Calculated properties

## hydroxylated monoclinic HfO2(001), with 7.6 bridging OH per nm², surface Hf atom (bonded to 6 O, and to C of the adsorbate; 1.1 Å below the adsorbate-free surface's top heavy atom) beside intact adsorbed CO, coverage 0.95 per nm²
r²SCAN ΔSCF on r²SCAN+rVV10 geometries results
remark: its lab check passed, but had no case like this; less sure for a transition metal in a compound
ΔE_B(Hf 4f7/2) relative to the substrate line: 0.04 eV
Hf 4f7/2 initial-state shift vs. the substrate line: -0.17 eV
final-state component of the Hf 4f7/2 CLS (referenced to the substrate line): 0.21 eV